Calculated properties

[r²SCAN + T-matrix and Boltzmann transport] hexagonal GaN, Al in an interstitial position, charge +3, no free-carrier scattering, 1e20 defects/cm³, averaged over directions (remark: this method missed its lab check on dopants that give free carriers; the defect's scattering is probably a little low): κ_ph at T = 200 K = 111 W m⁻¹ K⁻¹, κ_ph at T = 400 K = 61.2 W m⁻¹ K⁻¹, κ_ph at T = 600 K = 45.8 W m⁻¹ K⁻¹
[PBEsol (partly with r²SCAN force constants) + T-matrix and Boltzmann transport] wurtzite ZnO, P substituting for O, charge -1, no free-carrier scattering, 1e20 defects/cm³, averaged over directions (remark: the same calculation in r2SCAN missed its lab check on dopants that give free carriers; the defect's scattering is probably a little low; the change in the bonds probably reaches beyond the atoms calculated): κ_ph at T = 200 K = 47.7 W m⁻¹ K⁻¹, κ_ph at T = 400 K = 23.9 W m⁻¹ K⁻¹, κ_ph at T = 600 K = 15.5 W m⁻¹ K⁻¹
[r²SCAN + T-matrix and Boltzmann transport] C (Fd-3m), O on C's site, charge +2, no free-carrier scattering, 1e20 defects/cm³ (remark: this method missed its lab check on dopants that give free carriers): κ_ph at T = 200 K = 1350 W m⁻¹ K⁻¹, κ_ph at T = 400 K = 640 W m⁻¹ K⁻¹, κ_ph at T = 600 K = 527 W m⁻¹ K⁻¹
[HSE06 (partly with r²SCAN force constants) + T-matrix and Boltzmann transport] 3C-SiC (F-43m, cubic), As substituting for Si, charge +1, no free-carrier scattering, 1e20 defects/cm³ (remark: the same calculation in r2SCAN missed its lab check on dopants that give free carriers; the defect's scattering is probably a little low; may not be converged in the phonon mesh): κ_ph at T = 200 K = 405 W m⁻¹ K⁻¹, κ_ph at T = 400 K = 212 W m⁻¹ K⁻¹, κ_ph at T = 600 K = 148 W m⁻¹ K⁻¹
[r²SCAN + T-matrix and Boltzmann transport] zinc-blende GaAs (F-43m), P on Ga's site, neutral, 1e20 defects/cm³ (remark: this method missed its lab check): κ_ph at T = 200 K = 21.0 W m⁻¹ K⁻¹, κ_ph at T = 400 K = 13.2 W m⁻¹ K⁻¹, κ_ph at T = 600 K = 9.69 W m⁻¹ K⁻¹
[r²SCAN + T-matrix and Boltzmann transport] GaInZnO4 (R3m, rhombohedral), Au substituting for Ga, ordered model, neutral, 1e20 defects/cm³, averaged over directions (remark: this method missed its lab check; the real, disordered material conducts heat much less well): κ_ph at T = 200 K = 26.5 W m⁻¹ K⁻¹, κ_ph at T = 400 K = 13.0 W m⁻¹ K⁻¹, κ_ph at T = 600 K = 8.83 W m⁻¹ K⁻¹
[r²SCAN + T-matrix and Boltzmann transport] monoclinic HfO2 (P2_1/c, monoclinic), H substituting for O, threefold O site, charge -1, H relaxed off the site, no free-carrier scattering, 1e20 defects/cm³, averaged over directions (remark: this method missed its lab check on dopants that give free carriers; the defect's scattering is probably a little low; the change in the bonds probably reaches beyond the atoms calculated; the host's anharmonic force constants fit less well than usual): κ_ph at T = 200 K = 14.3 W m⁻¹ K⁻¹, κ_ph at T = 400 K = 7.80 W m⁻¹ K⁻¹, κ_ph at T = 600 K = 5.56 W m⁻¹ K⁻¹
[HSE06 (partly with r²SCAN force constants) + T-matrix and Boltzmann transport] cubic BAs (F-43m), interstitial C, charge +1, 1 unpaired electron, no free-carrier scattering, 1e20 defects/cm³ (remark: the same calculation in r2SCAN missed its lab check on dopants that give free carriers; leaves out scattering by the defect's spin or reorientation; from a small supercell, whose images affect the defect strongly): κ_ph at T = 200 K = 212 W m⁻¹ K⁻¹, κ_ph at T = 400 K = 140 W m⁻¹ K⁻¹, κ_ph at T = 600 K = 113 W m⁻¹ K⁻¹
[PBEsol (partly with r²SCAN force constants) + T-matrix and Boltzmann transport] diamond-cubic Ge, Si in an interstitial position, charge +2, no free-carrier scattering, 1e20 defects/cm³ (remark: the same calculation in r2SCAN missed its lab check on dopants that give free carriers; from a small supercell, whose images affect the defect strongly; the host's gap nearly or wholly closes in this functional): κ_ph at T = 200 K = 54.6 W m⁻¹ K⁻¹, κ_ph at T = 400 K = 27.8 W m⁻¹ K⁻¹, κ_ph at T = 600 K = 18.5 W m⁻¹ K⁻¹
[HSE06 (partly with r²SCAN force constants) + T-matrix and Boltzmann transport] wurtzite AlN (P63mc), Fe on Al's site, charge -1, 4 unpaired electrons, no free-carrier scattering, 1e20 defects/cm³, averaged over directions (remark: the same calculation in r2SCAN missed its lab check on dopants that give free carriers; the defect's scattering is probably a little low; leaves out scattering by the defect's spin or reorientation): κ_ph at T = 200 K = 199 W m⁻¹ K⁻¹, κ_ph at T = 400 K = 112 W m⁻¹ K⁻¹, κ_ph at T = 600 K = 80.4 W m⁻¹ K⁻¹
[r²SCAN + T-matrix and Boltzmann transport] bixbyite In2O3, Li in an interstitial position, charge +1, no free-carrier scattering, 1e20 defects/cm³ (remark: this method missed its lab check on dopants that give free carriers; the defect's scattering is probably a little low): κ_ph at T = 200 K = 21.0 W m⁻¹ K⁻¹, κ_ph at T = 400 K = 9.23 W m⁻¹ K⁻¹, κ_ph at T = 600 K = 6.16 W m⁻¹ K⁻¹
[HSE06 (partly with r²SCAN force constants) + T-matrix and Boltzmann transport] cubic AlP, Cl substituting for P, charge +2, no free-carrier scattering, 1e20 defects/cm³ (remark: the same calculation in r2SCAN missed its lab check on dopants that give free carriers; the defect's scattering is probably a little low): κ_ph at T = 200 K = 70.9 W m⁻¹ K⁻¹, κ_ph at T = 400 K = 39.6 W m⁻¹ K⁻¹, κ_ph at T = 600 K = 27.8 W m⁻¹ K⁻¹
[r²SCAN + T-matrix and Boltzmann transport] rutile SnO2 (P42/mnm), F on O's site, charge +1, no free-carrier scattering, 1e20 defects/cm³, averaged over directions (remark: this method missed its lab check on dopants that give free carriers; the defect's scattering is probably a little low): κ_ph at T = 200 K = 69.3 W m⁻¹ K⁻¹, κ_ph at T = 400 K = 31.0 W m⁻¹ K⁻¹, κ_ph at T = 600 K = 19.9 W m⁻¹ K⁻¹
[HSE06 (partly with r²SCAN force constants) + T-matrix and Boltzmann transport] zinc-blende GeSi (F-43m), Hf on Ge's site, ordered model, neutral, Hf relaxed off the site, 1e20 defects/cm³ (remark: the same calculation in r2SCAN missed its lab check; from a small supercell, whose images affect the defect strongly; the real, disordered material conducts heat much less well): κ_ph at T = 200 K = 40.0 W m⁻¹ K⁻¹, κ_ph at T = 400 K = 25.0 W m⁻¹ K⁻¹, κ_ph at T = 600 K = 19.7 W m⁻¹ K⁻¹
[PBEsol (partly with r²SCAN force constants) + T-matrix and Boltzmann transport] alpha-Al2O3 (R-3c, rhombohedral), Sb substituting for Al, charge -2, Sb relaxed off the site, no free-carrier scattering, 1e20 defects/cm³, averaged over directions (remark: the same calculation in r2SCAN missed its lab check on dopants that give free carriers; the defect's scattering is probably a little low; may not be converged in the phonon mesh; the change in the bonds probably reaches beyond the atoms calculated): κ_ph at T = 200 K = 33.7 W m⁻¹ K⁻¹, κ_ph at T = 400 K = 17.4 W m⁻¹ K⁻¹, κ_ph at T = 600 K = 12.4 W m⁻¹ K⁻¹
[PBEsol (partly with r²SCAN force constants) + T-matrix and Boltzmann transport] zincblende AlAs (F-43m, cubic), Mg substituting for Al, charge -1, no free-carrier scattering, 1e20 defects/cm³ (remark: the same calculation in r2SCAN missed its lab check on dopants that give free carriers; the defect's scattering is probably a little low): κ_ph at T = 200 K = 64.3 W m⁻¹ K⁻¹, κ_ph at T = 400 K = 33.4 W m⁻¹ K⁻¹, κ_ph at T = 600 K = 22.1 W m⁻¹ K⁻¹
[r²SCAN + T-matrix and Boltzmann transport] diamond cubic Si (Fd-3m), Ru on Si's site, neutral, 1e20 defects/cm³ (remark: this method missed its lab check): κ_ph at T = 200 K = 115 W m⁻¹ K⁻¹, κ_ph at T = 400 K = 63.0 W m⁻¹ K⁻¹, κ_ph at T = 600 K = 44.3 W m⁻¹ K⁻¹
[HSE06 (partly with r²SCAN force constants) + T-matrix and Boltzmann transport] zincblende InAs (F-43m, cubic), F substituting for As, charge +2, F relaxed off the site, no free-carrier scattering, 1e20 defects/cm³ (remark: the same calculation in r2SCAN missed its lab check on dopants that give free carriers; the defect's scattering is probably a little low): κ_ph at T = 200 K = 12.1 W m⁻¹ K⁻¹, κ_ph at T = 400 K = 7.46 W m⁻¹ K⁻¹, κ_ph at T = 600 K = 5.49 W m⁻¹ K⁻¹
[PBEsol (partly with r²SCAN force constants) + T-matrix and Boltzmann transport] zincblende BN, H in an interstitial position, charge -1, no free-carrier scattering, 1e20 defects/cm³ (remark: the same calculation in r2SCAN missed its lab check on dopants that give free carriers; the defect's scattering is probably a little low): κ_ph at T = 200 K = 842 W m⁻¹ K⁻¹, κ_ph at T = 400 K = 349 W m⁻¹ K⁻¹, κ_ph at T = 600 K = 279 W m⁻¹ K⁻¹
[HSE06 (partly with r²SCAN force constants) + T-matrix and Boltzmann transport] MgO (Fm-3m), Pt on Mg's site, neutral, 2 unpaired electrons, 1e20 defects/cm³ (remark: the same calculation in r2SCAN missed its lab check; leaves out scattering by the defect's spin or reorientation): κ_ph at T = 200 K = 51.4 W m⁻¹ K⁻¹, κ_ph at T = 400 K = 29.7 W m⁻¹ K⁻¹, κ_ph at T = 600 K = 20.0 W m⁻¹ K⁻¹
[r²SCAN + T-matrix and Boltzmann transport] cubic InP (F-43m, cubic), Sn substituting for In, charge +1, no free-carrier scattering, 1e20 defects/cm³ (remark: this method missed its lab check on dopants that give free carriers; the defect's scattering is probably a little low): κ_ph at T = 200 K = 83.8 W m⁻¹ K⁻¹, κ_ph at T = 400 K = 37.0 W m⁻¹ K⁻¹, κ_ph at T = 600 K = 21.7 W m⁻¹ K⁻¹
[HSE06 (partly with r²SCAN force constants) + T-matrix and Boltzmann transport] beta-Ga2O3, S substituting for O, threefold (two octahedral Ga neighbors) O site, neutral, 1e20 defects/cm³, averaged over directions (remark: the same calculation in r2SCAN missed its lab check): κ_ph at T = 200 K = 24.5 W m⁻¹ K⁻¹, κ_ph at T = 400 K = 11.1 W m⁻¹ K⁻¹, κ_ph at T = 600 K = 7.30 W m⁻¹ K⁻¹
[HSE06 (partly with r²SCAN force constants) + T-matrix and Boltzmann transport] zinc-blende BP (F-43m), Mg on B's site, charge -1, no free-carrier scattering, 1e20 defects/cm³ (remark: the same calculation in r2SCAN missed its lab check on dopants that give free carriers): κ_ph at T = 200 K = 288 W m⁻¹ K⁻¹, κ_ph at T = 400 K = 135 W m⁻¹ K⁻¹, κ_ph at T = 600 K = 96.4 W m⁻¹ K⁻¹